{"compound": "EtOH adsorbed on α-quartz SiO2(0001) with 9.7 geminal silanols per nm²", "system": "coverage 0.70 per nm², intact", "method": "r2SCAN+rVV10", "remark": "this method missed its lab check", "electronic adsorption energy ΔE_ads, exothermic negative [eV]": -0.70}
{"compound": "PCl3 adsorbed on H-terminated Si(100)-(2×1) with one H per dimer atom", "system": "coverage 0.85 per nm², intact", "method": "rev-vdW-DF2//r2SCAN+rVV10", "remark": "not checked against measurements; at best metastable, as a reacted form is lower in r2SCAN+rVV10", "electronic adsorption energy ΔE_ads, exothermic negative [eV]": -0.32}
{"compound": "B2H6 adsorbed on hydroxylated α-Al2O3(0001), with 15.3 bridging OH per nm²", "system": "coverage 0.73 per nm², intact", "method": "ωB97M-V//r2SCAN+rVV10", "remark": "not checked against measurements", "electronic adsorption energy ΔE_ads, exothermic negative [eV]": -0.42}
{"compound": "chd adsorbed on Ru(0001) precovered with 2.9 tmm per nm²", "system": "1.02 nm² cell, chd: 1,3-cyclohexadiene, tmm: trimethylenemethane", "method": "r2SCAN+rVV10//rev-vdW-DF2", "remark": "the same calculation in rev-vdW-DF2 missed its lab check on clean surfaces", "adsorbate binding energy (negative = attractive) [eV]": -0.46}
{"compound": "clean monoclinic HfO2(-111) substrate after NH3 adsorption", "system": "coverage 0.76 per nm², intact", "method": "RPA+rSE@PBEsol//r2SCAN+rVV10", "remark": "not checked against measurements", "electronic adsorption energy ΔE_ads, exothermic negative [eV]": -1.43}